First-principles data

Formula, Space group, Theory, Remark, Optical absorption edge at 1 μm⁻¹ (direct transitions only) [eV], Computed absorption threshold measured from the band-gap energy [eV], Optical absorption edge at 10 μm⁻¹ (direct transitions only) [eV], Optical absorption coefficient for vertical transitions at a wavelength of 589 nm [per μm], Theoretical maximum power conversion efficiency of a 0.5 μm thick solar cell from direct absorption [%]
Pu2PoO6, P-3m1, r²SCAN shifted to the HSE06 gap, -, 3.07, 0.18, 3.20, 0.00, 3.6
Gd3AuO6, P-1, r²SCAN shifted to the HSE06 gap, -, 3.66, 0.15, 4.11, 0.00, 0.7
Li4Mn3O7, P-1, r²SCAN+U shifted to the HSE06 gap, -, 3.06, 0.31, 4.03, 0.00, 3.6
K3SiS3, C2/m, r²SCAN+rVV10 shifted to the HSE06 gap, -, 4.26, 0.25, 4.68, 0.00, 0.0
monoclinic strontium chromate(VI), -, r²SCAN shifted to the HSE06 gap, -, 4.31, 0.03, 4.42, 0.00, 0.0
C2H10F7N2Ta, C2/c, r²SCAN+rVV10 shifted to the HSE06 gap, -, 8.16, 0.52, 8.62, 0.00, 0.0
Cr2Ta2O11, R-3m, r²SCAN+rVV10 shifted to the HSE06 gap, -, 3.22, 0.04, 3.81, 0.00, 2.6
GaRhO3, R-3, r²SCAN shifted to the HSE06 gap, -, 3.39, 0.04, 3.48, 0.00, 1.7
Mg3Fe3(AsO4)4, P21/c, r²SCAN+U shifted to the HSE06 gap, -, 4.26, 1.44, 5.64, 0.00, 0.5
C8H7KO2Se, P21/c, r²SCAN+rVV10 shifted to the HSE06 gap, -, 3.95, 0.08, 4.33, 0.00, 0.1
HoErO2S, P3m1, r²SCAN shifted to the HSE06 gap, 4f levels left out, 4.80, 0.66, 5.59, 0.00, 0.0
K2AlH4F, P4/mmm, r²SCAN shifted to the HSE06 gap, -, 4.36, 1.27, 5.26, 0.00, 0.0
Cs4PrAc3O8, R-3m, r²SCAN shifted to the HSE06 gap, 4f levels left out, 4.07, 0.38, 5.33, 0.00, 0.1
Ba4PbBr10, Immm, r²SCAN shifted to the HSE06 gap + SOC, -, 3.83, 0.01, 3.96, 0.00, 0.2
C6H6N2O4, Pc, r²SCAN+rVV10 shifted to the HSE06 gap, -, 4.82, 0.08, 4.82, 0.00, 0.0
RbIBr4, C2/c, r²SCAN+rVV10 shifted to the HSE06 gap, -, 2.98, 0.13, 3.30, 0.00, 5.0
C10H4S4, C2221, r²SCAN+rVV10 shifted to the HSE06 gap, -, 3.99, 0.00, 4.17, 0.00, 0.0
cupric sulfate, C2/c, r²SCAN shifted to the HSE06 gap, -, 4.28, 0.09, 4.33, 0.00, 0.0
PbTiF5, C2/c, r²SCAN+U shifted to the HSE06 gap, -, 4.28, 0.78, 7.32, 0.00, 0.1
Er2O2S, P-3m1, r²SCAN shifted to the HSE06 gap, 4f levels left out, 4.79, 0.63, 5.61, 0.00, 0.0
C22H40N6NiO2, P-1, r²SCAN+rVV10 shifted to the HSE06 gap, -, 5.86, 0.98, 7.03, 0.00, 0.0
C18H18N8NiO2, P-1, r²SCAN+rVV10 shifted to the HSE06 gap, -, 4.97, 0.60, 5.40, 0.00, 0.0
Ag2ZnP2S6, C2/c, r²SCAN+rVV10 shifted to the HSE06 gap, -, 3.57, 0.59, 3.89, 0.00, 1.3
MgTi2O2(PO4)2, Fdd2, r²SCAN shifted to the HSE06 gap, -, 4.75, 0.07, 4.89, 0.00, 0.0